First-principles data

With PBE0-D3(BJ)/SMD//B3LYP-D4, we obtain for the aqueous cleavage of the Si-C bond of SiF3-CH2OH (a cluster model of a low-k film, as made or after a plasma) by water (associative pathway in pure water, 3 extra explicit H2O) (remark: this method missed its lab check; the change with temperature is unreliable) a log10 of the per-bond transition state theory rate in s⁻¹ at 80 °C in pure H2O of -7.2 and a log10 of the per-bond transition state theory rate in s⁻¹ at 160 °C in pure H2O of -5.1.
Calculations on the aqueous-phase H2O2 oxidation of the Si-Si bond in a Si(OH)3-Si(GeH3)3 cluster representing SiGe (3 extra explicit H2O, [etchant] = 1 M, multistep oxidation pathway) with r²SCAN-D4/SMD//B3LYP-D4 (remark: this method missed its lab check; the change with temperature is unreliable) yield a lg(k/s⁻¹) per bond from Eyring theory at 80 °C and c(etchant) = 1 mol/L of 3.1.
With PBE0-D3(BJ)/SMD//B3LYP-D4, we obtain for the aqueous cleavage of the W-O bond of WO2(OH)-OWO2OH (a cluster model of WO3) by H3PO4 (1 further explicit water, etchant at 1 mol/L, a path on which the metal first binds the new group) (remark: this method missed its lab check; the change with temperature is unreliable; the metal has fewer neighbors than in many solids, so may react far more easily than its film; the metal may hold too few waters; ωB97M-V's barriers on metals are below measured ones; forms with a further bridge, which can be much lower, were left out) a lg(k/s⁻¹) per bond from Eyring theory at 80 °C and c(etchant) = 1 mol/L of 7.6 and a lg(k/s⁻¹) per bond from Eyring theory at 160 °C and c(etchant) = 1 mol/L of 8.6.
Calculations on the aqueous-phase H3O⁺-promoted hydrolysis of the Si–O linkage in SiH3-OH (3 additional explicit water molecules, 1 M etchant, associative mechanism) with r²SCAN-D4/SMD//B3LYP-D4 (remark: this method missed its lab check; the change with temperature is unreliable; probably too high, as the hydronium must stay beside the bond) yield a lg(k/s⁻¹) per bond from Eyring theory at 80 °C and c(etchant) = 1 mol/L of 4.6 and a lg(k/s⁻¹) per bond from Eyring theory at 160 °C and c(etchant) = 1 mol/L of 4.8.
Calculations on Si–Si acid hydrolysis of SiH2(OH)-SiH3 (silicon cluster model, aqueous, with H3O⁺) (reactants plus 3 explicit H2O, etchant conc. 1 M, direct non-adduct route) with r²SCAN-D4/SMD//B3LYP-D4 (remark: this method missed its lab check; the change with temperature is unreliable; probably too high, as the hydronium must stay beside the bond) yield a lg(k/s⁻¹) per bond from Eyring theory at 80 °C and c(etchant) = 1 mol/L of -10.7 and a lg(k/s⁻¹) per bond from Eyring theory at 160 °C and c(etchant) = 1 mol/L of -8.2.
With r²SCAN-D4/SMD//B3LYP-D4, we obtain for the aqueous cleavage of the Si-Si bond of SiH-Si at a corner of a ten-atom cage cut from silicon and capped with H, as on a (111) face (a cluster model of silicon) by NH2O⁻ (3 further explicit waters, etchant at 1 mol/L, associative path) (remark: this method missed its lab check; the change with temperature is unreliable) a lg(k/s⁻¹) per bond from Eyring theory at 80 °C and c(etchant) = 1 mol/L of 1.1.
With PBE0-D3(BJ)/SMD//B3LYP-D4, we obtain for the aqueous cleavage of the Si-N bond of the silicon oxynitride cluster model Si(OSiH3)3-NHSiH3 by HF2⁻ with NH4⁺ (3 extra explicit H2O, [preassociated etchant] = 1 M, associative mechanism) (remark: this method missed its lab check; the change with temperature is unreliable; ωB97M-V's Si-N barriers are far below those from measured etch rates) a log10 k (Eyring, per bond, k in s⁻¹, 80 °C, 1 M preassociated etchant) of 2.4.
Calculations on the aqueous cleavage of the Ge-Si bond of GeH(OH)2-SiH3 (a cluster model of SiGe) by water (helped by H3PO4) (3 further explicit waters, etchant at 1 mol/L, direct path with no adduct) with r²SCAN-D4/SMD//B3LYP-D4 (remark: this method missed its lab check; the change with temperature is unreliable; ωB97M-V's barriers for Ge and SiGe are far above those from measured etch rates) yield a lg(k/s⁻¹) per bond from Eyring theory at 80 °C and c(etchant) = 1 mol/L of -11.1 and a lg(k/s⁻¹) per bond from Eyring theory at 160 °C and c(etchant) = 1 mol/L of -8.5.
With r²SCAN-D4/SMD//B3LYP-D4, we obtain for the aqueous oxidation of the Ge-H bond of GeH2(SiH3)-H (a SiGe cluster model) by H2O2 with NH3 (microsolvated by 3 additional waters, 1 M etchant with its components preassociated, oxidation in a single step) (remark: this method missed its lab check; the change with temperature is unreliable; B3LYP-D4 and ωB97M-V disagree, so the saddle may be misplaced; ωB97M-V's barriers for Ge and SiGe are far above those from measured etch rates) a log10 k (Eyring, per bond, k in s⁻¹, 80 °C, 1 M preassociated etchant) of -2.8.
With PBE0-D3(BJ)/SMD//B3LYP-D4, we obtain for the aqueous cleavage of the Si-O bond of Si(OH)2-O in the ring Si(OH)2O(SiH2O)3 (a cluster model of SiO2) by HO2⁻ (keeping its O-O bond) (3 additional explicit water molecules, 1 M etchant, associative mechanism) (remark: this method missed its lab check; the change with temperature is unreliable) a lg(k/s⁻¹) per bond from Eyring theory at 80 °C and c(etchant) = 1 mol/L of 3.4.
With r²SCAN-D4/SMD//B3LYP-D4, we obtain for the aqueous cleavage of the B-N bond of B(OH)2-NHBH2 (a cluster model of boron nitride) by water (3 further explicit waters, in pure water, associative path) (remark: this method missed its lab check; a lower path may exist) a log10 of the per-bond transition state theory rate in s⁻¹ at 25 °C in pure H2O of -2.4.
Calculations on the reaction of the NH2O⁻ ion with SiH(GeH3)2-H (a cluster model of SiGe) in water that breaks the Si-H bond (3 additional explicit water molecules, 1 M etchant, associative mechanism) with PBE0-D3(BJ)/SMD//B3LYP-D4 (remark: this method missed its lab check; the change with temperature is unreliable) yield a lg(k/s⁻¹) per bond from Eyring theory at 80 °C and c(etchant) = 1 mol/L of 0.5.
With r²SCAN-D4/SMD//B3LYP-D4, we obtain for the aqueous oxidation of the Si-P bond of SiH2(OH)-PH2 (a cluster model of phosphorus-doped silicon) by H2O2 with HCl (3 more explicit waters, c(etchant) = 1 mol/L, etchant preassembled, oxidation in multiple steps) (remark: this method missed its lab check; the change with temperature is unreliable) a log10 k (Eyring, per bond, k in s⁻¹, 80 °C, 1 M preassociated etchant) of 3.2.
Calculations on the combined attack of HF and H3O⁺ in water that cleaves the W–N bond of the oxidized tungsten nitride surface model WO2(OH)-NHWO2OH (3 additional explicit water molecules, 1 M preassociated etchant, incoming ligand binds to the metal first) with ωB97M-V/C-PCM//B3LYP-D4 (remark: this method missed its lab check; the change with temperature is unreliable; the metal has fewer neighbors than in many solids, so may react far more easily than its film; the metal may hold too few waters; ωB97M-V's barriers on metals are below measured ones; forms with a further bridge, which can be much lower, were left out) yield a log10 k (Eyring, per bond, k in s⁻¹, 80 °C, 1 M preassociated etchant) of 9.2.
Calculations on the aqueous oxidation of the Si(OH)2-Si back bond at an edge site of an H-capped Si10 cluster modelling silicon (100), by H2O2 with HF (3 more explicit waters, c(etchant) = 1 mol/L, etchant preassembled, oxidation in multiple steps) with LC-ωPBE-D3(BJ)/SMD//B3LYP-D4 (remark: this method missed its lab check; the change with temperature is unreliable) yield a log10 k (Eyring, per bond, k in s⁻¹, 80 °C, 1 M preassociated etchant) of -4.0.
Calculations on the cleavage of the Si–Si bond in the Si cluster model SiH(SiH3)2-SiH3 by aqueous F⁻ (2 additional explicit water molecules, 1 M etchant, associative mechanism) with LC-ωPBE-D3(BJ)/SMD//B3LYP-D4 (remark: this method missed its lab check; the change with temperature is unreliable) yield a lg(k/s⁻¹) per bond from Eyring theory at 80 °C and c(etchant) = 1 mol/L of -6.0.
With r²SCAN-D4/SMD//B3LYP-D4, we obtain for the aqueous cleavage of the Zr-N bond of Zr(OH)3-NHZr(OH)3 (a cluster model of the oxidised surface of a nitride of Zr) by H2O2 (keeping its O-O bond) (3 further explicit waters, etchant at 1 mol/L, a path on which the metal first binds the new group) (remark: this method missed its lab check; the metal has fewer neighbors than in many solids, so may react far more easily than its film; the metal may hold too few waters; ωB97M-V's barriers on metals are below measured ones; forms with a further bridge, which can be much lower, were left out) a lg(k/s⁻¹) per bond from Eyring theory at 25 °C and c(etchant) = 1 mol/L of 3.8.
Calculations on the aqueous cleavage of the Si-O bond of Si(OSiH3)(OH)2-OSiH3 (a cluster model of SiO2) by F⁻ (2 further explicit waters, etchant at 1 mol/L, associative path) with LC-ωPBE-D3(BJ)/SMD//B3LYP-D4 (remark: this method missed its lab check; the change with temperature is unreliable) yield a lg(k/s⁻¹) per bond from Eyring theory at 80 °C and c(etchant) = 1 mol/L of 2.1.
Calculations on the aqueous oxidation of the Si-Si bond of SiF-Si at a corner of a ten-atom cage cut from silicon and capped with H, as on a (111) face (a cluster model of silicon) by H2O2 with F⁻ (3 further explicit waters, etchant at 1 mol/L, its parts already together, multistep oxidation) with LC-ωPBE-D3(BJ)/SMD//B3LYP-D4 (remark: this method missed its lab check; the change with temperature is unreliable) yield a log10 k (Eyring, per bond, k in s⁻¹, 80 °C, 1 M preassociated etchant) of -1.8.
With r²SCAN-D4/SMD//B3LYP-D4, we obtain for the HF2⁻-mediated cleavage of the Si(CH3)2-O Si-O bond in ring Si(CH3)2O(SiH2O)2 (low-k organosilicate cluster model), in water (3 additional explicit water molecules, 1 M etchant, associative mechanism) (remark: this method missed its lab check; the change with temperature is unreliable) a lg(k/s⁻¹) per bond from Eyring theory at 80 °C and c(etchant) = 1 mol/L of -1.5.
Calculations on Si–Si bond cleavage by aqueous NH2O⁻ at the (100)-like SiH(OH)-Si edge site of the H-terminated Si10 cage cluster (3 additional explicit water molecules, 1 M etchant, associative mechanism) with PBE0-D3(BJ)/SMD//B3LYP-D4 (remark: this method missed its lab check; the change with temperature is unreliable) yield a lg(k/s⁻¹) per bond from Eyring theory at 80 °C and c(etchant) = 1 mol/L of 6.3.
With ωB97M-V/C-PCM//B3LYP-D4, we obtain for silicon nitride Si-N scission by OH⁻ with N(CH3)4⁺ (aqueous, cluster model Si(OH)3-NHSi(OH)3) (3 extra explicit H2O, [preassociated etchant] = 1 M, associative mechanism) (remark: this method missed its lab check; the change with temperature is unreliable; ωB97M-V's Si-N barriers are far below those from measured etch rates) a log10 k (Eyring, per bond, k in s⁻¹, 80 °C, 1 M preassociated etchant) of 4.5.
Calculations on the cleavage of the Si-N bond in Si(NH2)2(OH)-NHSiH3 (a Si3N4 model cluster) by aqueous F⁻ (no additional explicit waters, 1 M etchant, associative pathway) with PBE0-D3(BJ)/SMD//B3LYP-D4 (remark: this method missed its lab check; the change with temperature is unreliable; with so few waters the barrier may be far off; ωB97M-V's Si-N barriers are far below those from measured etch rates) yield a lg(k/s⁻¹) per bond from Eyring theory at 80 °C and c(etchant) = 1 mol/L of 2.1.
With PBE0-D3(BJ)/SMD//B3LYP-D4, we obtain for the aqueous oxidation of the Si-Ge bond of SiH2(OH)-GeH3 (a cluster model of SiGe) by H2O2 with F⁻ (3 further explicit waters, etchant at 1 mol/L, its parts already together, multistep oxidation) (remark: this method missed its lab check; the change with temperature is unreliable; ωB97M-V's barriers for Ge and SiGe are far above those from measured etch rates) a log10 k (Eyring, per bond, k in s⁻¹, 80 °C, 1 M preassociated etchant) of 3.8.
With PBE0-D3(BJ)/SMD//B3LYP-D4, we obtain for Si–O bond scission in Si(CH3)(OH)2–OSi(OH)3 (low-k SiCOH cluster model) by H3PO4 together with H3O⁺ in water (3 extra explicit H2O, [preassociated etchant] = 1 M, associative mechanism) (remark: this method missed its lab check; the change with temperature is unreliable) a log10 k (Eyring, per bond, k in s⁻¹, 80 °C, 1 M preassociated etchant) of -1.0 and a log10 k (Eyring, per bond, k in s⁻¹, 160 °C, 1 M preassociated etchant) of -0.4.
Calculations on the cleavage of the Si–Si bond in the Si cluster model Si(SiH3)(OH)2-SiH3 by aqueous HF2⁻ (4 additional explicit water molecules, 1 M etchant, associative mechanism) with ωB97M-V/C-PCM//B3LYP-D4 (remark: this method missed its lab check; the change with temperature is unreliable) yield a lg(k/s⁻¹) per bond from Eyring theory at 80 °C and c(etchant) = 1 mol/L of 5.1.
Calculations on H3PO4-mediated Si–O bond scission in the SiO2 model cluster Si(OH)2F-OSiH3 in water (1 extra explicit H2O, etchant concentration 1 mol/L, stepwise via adduct) with ωB97M-V/C-PCM//B3LYP-D4 (remark: this method missed its lab check; the change with temperature is unreliable) yield a lg(k/s⁻¹) per bond from Eyring theory at 80 °C and c(etchant) = 1 mol/L of 2.2 and a lg(k/s⁻¹) per bond from Eyring theory at 160 °C and c(etchant) = 1 mol/L of 2.2.
Calculations on aqueous Si-C bond scission in Si(OH)F2-CH3 (low-k OSG cluster model) by 2 HF (3 extra explicit H2O, [preassociated etchant] = 1 M, associative mechanism) with r²SCAN-D4/SMD//B3LYP-D4 (remark: this method missed its lab check; the change with temperature is unreliable; B3LYP-D4 and ωB97M-V disagree, so the saddle may be misplaced) yield a log10 k (Eyring, per bond, k in s⁻¹, 80 °C, 1 M preassociated etchant) of -7.3.
Calculations on NH3-mediated Ge–Si bond hydrolysis in GeH2(SiH3)–SiH3 (SiGe cluster model) in water (reactants plus 3 explicit H2O, etchant conc. 1 M, direct non-adduct route) with LC-ωPBE-D3(BJ)/SMD//B3LYP-D4 (remark: this method missed its lab check; ωB97M-V's barriers for Ge and SiGe are far above those from measured etch rates) yield a lg(k/s⁻¹) per bond from Eyring theory at 25 °C and c(etchant) = 1 mol/L of -15.2.
With ωB97M-V/C-PCM//B3LYP-D4, we obtain for the aqueous cleavage of the Ge-Ge bond of Ge(GeH3)(OH)2-GeH3 (a cluster model of germanium) by OH⁻ (4 further explicit waters, etchant at 1 mol/L, associative path) (remark: this method missed its lab check; the change with temperature is unreliable; ωB97M-V's barriers for Ge and SiGe are far above those from measured etch rates) a lg(k/s⁻¹) per bond from Eyring theory at 80 °C and c(etchant) = 1 mol/L of 3.3.
With ωB97M-V/C-PCM//B3LYP-D4, we obtain for the aqueous etch step in which water breaks the Ge-H bond of SiGe (modeled as the cluster Ge(GeH3)(SiH3)2-H) (direct mechanism in pure water, no adduct, 3 extra explicit H2O) (remark: this method missed its lab check; the change with temperature is unreliable; ωB97M-V's barriers for Ge and SiGe are far above those from measured etch rates) a log10 of the per-bond transition state theory rate in s⁻¹ at 80 °C in pure H2O of -20.6 and a log10 of the per-bond transition state theory rate in s⁻¹ at 160 °C in pure H2O of -15.8.
With ωB97M-V/SMD//B3LYP-D4, we obtain for the cleavage of the Si–Si bond in the Si cluster model SiH(SiH3)F-SiH3 by aqueous OH⁻ (3 additional explicit water molecules, 1 M etchant, associative mechanism) (remark: this method missed its lab check; the change with temperature is unreliable) a lg(k/s⁻¹) per bond from Eyring theory at 80 °C and c(etchant) = 1 mol/L of 6.9.